Simulation summary

C10H10N2NiS8 [P21/c] was studied in r2SCAN+rVV10, where its volume equals 13 Å³/atom.

Sr₃PuRe₂N₈ [P3̄m1] was studied in DFT (r2SCAN), where its volume equals 16 Å³/atom.

Y₂Al₂Ge₃ [C2/m] was studied in DFT (r2SCAN), where its volume equals 21 Å³/atom.

Within DFT (r2SCAN), MoPt₆Zn [P4/mmm] is found to have a volume of 15 Å³/atom.

MnInO3 [P63cm] was studied in r2SCAN+U, where its volume equals 12 Å³/atom.

Pd₃CuAu₂ [Cmmm] was studied in DFT (r2SCAN), where its volume equals 15 Å³/atom.

Ca2MgAg3 [P-3m1] was studied in DFT (r2SCAN), where its volume equals 23 Å³/atom.

Within DFT (r2SCAN), Li₂MgPdF₆ [P1] is found to have a volume of 11 Å³/atom.

Within r2SCAN+U, NaCuGaF₆ [C2/c] is found to have a volume of 12 Å³/atom.

La₃SnTe₂ [Immm] was studied in r2SCAN+rVV10, where its volume equals 34 Å³/atom.

Within DFT (r2SCAN), Ca₃Mg₂Zn₇ [R3̄m] is found to have a volume of 20 Å³/atom.

Within DFT (r2SCAN), Fe2RhPt6 [C2/m] is found to have a volume of 15 Å³/atom.